Calculated properties

Within v2-sregTM, a sheet of NaOsOCl4 [C2/m] (1 layer) is found to have an electron work function of 7.03 eV. Within LDA, the (100) surface plane of orthorhombic K$_{2}$PtSb$_{2}$ [Cmcm] (6.9 Å thick film) (remark: doubtful: the cells may differ in a second way, such as a distortion that only some of them made, so their differences needn't come from the stated change) is found to have a theoretical E$_{gap}$ of 1.06 eV. Within HSE06, the (001) surface plane of orthorhombic BaCdO$_{2}$ [Pnma] (17.9 Å thick film) is found to have a surface energy σ of 0.81 J/m². The (001) surface plane of rock-salt neptunium monoselenide (11.4 Å thick film) was studied in LDA, where its net spin moment equals 2.09 μB/atom. Ca substituting for La in MgLa2Si2 [P4/mbm] (1 in 12) was studied in PET-OMat-S (machine-learned potential), where its substitutional energy equals 0.66 eV. Within r²SCAN, Pb substituting for Sn (site 5 of 7) in monoclinic Ni$_{6}$Sn$_{7}$Bi [Pm] (sublattice concentration 1/14) is found to have a mean density of states in a window of roughly ±0.4 eV centred on E$_{F}$ of 0.427 states/eV per atom. Within r²SCAN, a neutral Zn-on-Pt antisite (site 2 of 5) in Pt12AgZn3 [P4/mmm] (32-atom cell) is found to have a mean density of states in a window of roughly ±0.4 eV centred on E$_{F}$ of 0.713 states/eV per atom. Within PBEsol, the (110) surface plane of tetragonal Cr$_{8}$Ru [I4/mmm] (18.1 Å thick film) is found to have a mean density of states in a window of roughly ±0.2 eV centred on E$_{F}$ of 1.107 states/eV per atom. The (101) surface plane of tetragonal Hf$_{2}$Sn [I4/mcm] (12.9 Å thick film) was studied in HLE17, where its mean density of states in a window of roughly ±0.2 eV centred on E$_{F}$ equals 0.578 states/eV per atom. Within r²SCAN, a neutral missing Si atom (site 4 of 4) in orthorhombic GeSi$_{2}$ [Amm2] (36-atom supercell) is found to have an average outward displacement of the defect's nearest neighbors of -0.145 Å and a maximum host-atom displacement Δr$_{max}$ of 0.465 Å. orthorhombic MgZrRh [Pnma] was studied in PET-MAD-S 1.6 (machine-learned potential), where its ΔH$_{f}$ equals -0.60 eV/atom. Within HSE06, the (110) surface of Fe4Pt [I4/m] (4.6 Å film) is found to have an electron work function of 3.58 eV. Within HSE06, tetragonal SrIrCoB$_{2}$ [I$\bar{4}$m2] (remark: doubtful: it includes the strain energy of another functional's geometry) is found to have a ΔH$_{f}$ of -0.39 eV/atom. In the lab, YB4 (phase not stated) shows a work function of 3.45 eV (1890 K, effective work function, approximate, thermionic emission). The (101) surface plane of tetragonal yttrium tetraboride [P4/mbm] (5.2 Å thick film) was studied in r²SCAN, where its electron work function equals 3.97 eV. A neutral missing Ge atom (site 2 of 3) in monoclinic IrGe$_{2}$ [C2/m] (36-atom supercell) was studied in AM05 (remark: doubtful), where its mean density of states in a window of roughly ±0.4 eV centred on E$_{F}$ equals 0.393 states/eV per atom. Within r²SCAN, the (100) surface plane of tetragonal MgIrGe [P4/nmm] (12.2 Å thick film) is found to have an electron work function of 4.32 eV.